Simulation summary

N12 gives a S dopant on a Br site in Ba2F2BrI (P4mm) (sublattice concentration 1/4) (remark: doubtful: differences from other cells or methods may come from unequal k-meshes, smearings or other settings) a largest on-site spin moment of 0.517 μB.
HSE06 predicts that Ni substituting for Co in WRh2Co (Amm2) (1 in 8) (remark: doubtful: the cell isn't fully relaxed) has an average DOS within approximately ±0.4 eV of the Fermi level of 0.368 states/eV per atom, a degree of spin polarisation around E_F of 15.26 %, a net μ_spin per cell of 12.49 μB and a largest on-site spin moment of 2.195 μB.
r²SCAN+D3(BJ)-ATM+SOC predicts that a neutral Ge vacancy in LaZn2GaGe (P4/nmm) (40-atom host supercell, chemical potentials taken from the elemental phases) has a formation energy of 1.79 eV.
PBEsol gives Fe5CoAu2N2 (I4/mmm) a ΔH_mix relative to Co3AuN (Pm-3m) and Fe3AuN (Pm-3m) of -7.364 meV atom⁻¹.